| crystal | space group | system | functional | remark | b(⁹¹Zr) (axial hf coupling, A∥ = a + 2b) [MHz] |
|---|---|---|---|---|---|
| monoclinic zirconia | No. 14 | defect pair of Cl replacing O and Ta replacing Zr (Cl$_\text{O}$–Ta$_\text{Zr}$), charge 0, spin 1, on the O site with 3 Zr at a mean 2.09 Å, about C1 symmetry, nucleus: Zr with 7 O at 2.05 to 2.28 Å, 3.19 Å from the atom with the most spin | r²SCAN on HSE06 geometries | hardly checked against measurements for such a metal; the isotropic part lacks core polarization; in a test radical the isotropic part was over 25% off the all-electron value | -1.09 |